GeSiN$_{2}$O in P2$_{1}$, no. 4; GW (G0W0@PBE); calculated band gap: 5.72 eV
AlGa3N4 in Cm, (010) surface, 4.7 Å film; DFT-LDA; calculated band gap: 1.49 eV; vs observed: Al0.25Ga0.75N (alloy): optical gap = 4.2 eV (film, nanostructure, 10 K, approximate absorption edge, waveguide layer in GaN quantum dot heterostructure, photoluminescence excitation)